crystal  space group  case  functional  remark  result
SiC  P63mc  interstitial O at the C core of the basal 90° Shockley partial, 4H polytype, Burgers vector 1/3⟨1-100⟩, line along ⟨11-20⟩, glide plane (0001), core structure: glide set, with the single-period reconstruction, one defect per 12.3 Å of line  r2SCAN meta-GGA  not checked against measurements  Fermi level above the bulk VBM at which the defect at the core changes between charge states +2 and +1 1.13 eV; Fermi level above the bulk VBM at which the defect at the core changes between charge states +1 and 0 1.72 eV; (0/-2) transition level above the bulk valence band maximum for the defect in bulk material 2.03 eV
GaAs  F-43m  Mn on Ga's site at the Ga core of the Frank partial of vacancy type, Burgers vector 1/3⟨111⟩, line along ⟨110⟩, fault plane (111), lowest core structure found, one defect per 16.0 Å of line  r2SCAN meta-GGA  not checked against measurements; includes the potential of a charged line, which depends on the cell  Fermi level above the bulk VBM at which the defect at the core changes between charge states 0 and -1 0.25 eV
gallium(III) phosphide (GaP)  F-43m, No. 216  substitutional Ni on the Ga site at the P core of the Lomer edge dislocation, Burgers vector 1/2⟨110⟩, line along ⟨110⟩, glide plane (001), core structure: 5/7 ring, one defect per 15.4 Å of line  r2SCAN meta-GGA  not checked against measurements; includes the potential of a charged line, which depends on the cell; the crystal between the cell's cores is strongly sheared  Fermi level above the bulk VBM at which the defect at the core changes between charge states -1 and -2 0.84 eV
gallium(III) nitride (GaN)  P6₃mc, No. 186  substitutional Ge on the Ga site at a pure-edge threading dislocation (b = a), Burgers vector 1/3⟨11-20⟩, line along [0001], glide plane (1-100), core structure: 8 ring, one defect per 10.4 Å of line  r2SCAN meta-GGA  not checked against measurements  Fermi level above the bulk VBM at which the defect at the core changes between charge states +1 and -1 1.44 eV
silicon (Si)  Fd-3m, No. 227  N dopant on the Si lattice site at the Shockley partial with 90° between its line and Burgers vector, Burgers vector 1/6⟨112⟩, line along ⟨110⟩, glide plane (111), core structure: glide set, with the single-period reconstruction, one defect per 15.4 Å of line  r2SCAN meta-GGA  not checked against measurements  Fermi level above the bulk VBM at which the defect at the core changes between charge states 0 and -1 0.39 eV; (+1/0) transition level above the bulk valence band maximum for the defect in bulk material 0.14 eV; (0/-1) transition level above the bulk valence band maximum for the defect in bulk material 0.68 eV